DFT results

Q: What does r2SCAN give for Sc3Zr3MnTe2 (P-62m, no. 189)?
A: The number of 3d electrons per scandium atom in filled states is 2.0, the occupied Sc 3d band center relative to the Fermi level is -1.38 eV, the number of 4d electrons per zirconium atom in filled states is 3.3, the occupied Zr 4d band center relative to the Fermi level is -1.73 eV, the number of 3d electrons per manganese atom in filled states is 5.7 and the occupied Mn 3d band center relative to the Fermi level is -2.65 eV.